- LiCaLuF6 (space group P3): GGA-PBEsol mean atomic volume 11.1 Å3/atom
- CsBrF6 (space group R-3m): HSE06+BSE binding energy of the first direct exciton 2.908 eV, lowest dipole-allowed exciton energy 2.417 eV, photon energy at which the absorption coefficient reaches 10 μm⁻¹ 3.043 eV
- beta-cristobalite SiO2 (space group I-42d), (100) plane strained biaxially by -2.4%: non-SCC DFTB (tight binding) E(ε) − E(0) 5.881 meV per atom, half-trace of the in-plane stress tensor (compression negative) -2.854 GPa
- PdPtMnTe6 (space group P312): BLYP density of states within about 0.2 eV of the Fermi energy 0.507 states/eV per atom, spin polarization near EF -17.41 %, largest on-site spin moment 2.752 μB
- AuSnSb (space group P4/nmm): revTPSS (remark: doubtful: it includes the strain energy of another functional's geometry) configurational energy (F-43m ordering taken as zero) 6.141 meV per atom
- ScRh4In3 (space group R-3m), +6.75% shear strain between [1-100] and [0001]: GGA-PBEsol (remark: doubtful: the average over energy may be far from the value at the Fermi level itself, and can even change the other way) density of states within about 0.2 eV of the Fermi energy 0.483 states/eV per atom
- C2H7N3O2 (space group P-1): HSE06+D3 conduction-band effective mass 3.16 m_0
- SiGe3N4O2 (space group P1), (001) plane strained biaxially by +4.5%: GW (G₀W₀@HSE06) calculated lowest direct bandgap 5.317 eV